Within PBEsol, substitutional tin on the bismuth site ($\mathrm{Sn_{Bi}}$) (site 2 of 2) in Bi$_2$CaO$_6$Zr [R3] (1-in-8 replacement) is found to have a ΔE$_{sub}$ of 0.5 eV. Within HSE06, As$_2$In$_2$ORb$_2$ [C2/m] is found to have a minimum nearest-neighbour distance of 2.082 Å. A 2D form of Ga$_4$S$_2$SeTe [Pm] (3-layer-thick film) was studied in LDA (remark: doubtful), where its E$_{vac}$ − E$_{CBM}$ equals 4.2 eV. Na2CoSnO4 [P2/m] was studied in HSE06, where its theoretical widest band gap in the vicinity of the Fermi level equals 2.908 eV, its theoretical HOMO-LUMO energy gap ΔE$_{HL}$ equals 2.908 eV and its maximum site-projected spin moment equals 2.709 μ_B.